H at the (10-12)[1-210] symmetric tilt grain boundary in hcp Ru, one solute atom per 0.69 nm² by DFT (r2SCAN) (remark: this method missed its lab check) -> energy change on moving the solute from an interstitial site in bulk Ru to the most stable segregation site -0.09 eV